At the r2SCAN with HSE06 band edges level, an oxygen vacancy in 9R-BaSiO3 (site multiplicity 18, Wyckoff letter h, frac. coords 0.14 0.86 0.56) (remark: further charges may be stable) shows a (2+/+) double donor level above the valence band of 3.66 eV, a (2+/+) double donor level below the conduction band of 1.65 eV, a (+/0) donor level above the valence band of 3.74 eV and a (+/0) donor level below the conduction band of 1.57 eV.

According to HSE06 hybrid DFT, a tin-on-hafnium substitution next to a tin-on-hafnium substitution in m-HfO2 has a metastable (0/-) acceptor level above the valence band of 4.71 eV, a metastable (0/-) acceptor level below the conduction band of 0.98 eV, a metastable (-/2-) double acceptor level above the valence band of 4.20 eV, a metastable (-/2-) double acceptor level below the conduction band of 1.49 eV, a metastable (2-/3-) triple acceptor level above the valence band of 5.19 eV and a metastable (2-/3-) triple acceptor level below the conduction band of 0.50 eV.